DFT results

- ordered In$_{0.5}$Al$_{0.5}$Sb in R3m: DFT (PBEsol) computed smallest direct gap 0.336 eV
- calcium lead chloride (Ca$_{2}$PbCl$_{6}$) in C2/m: DFT (LDA) computed band gap 3.64 eV